Calculated properties

DD-PBE0 gives monoclinic KNa2POS3 (Cm) a computed VBM–CBM gap of 5.43 eV.
HSE06 hybrid DFT predicts that Cs2ThAu2Te4 (C2/m) has a computed VBM–CBM gap of 1.37 eV.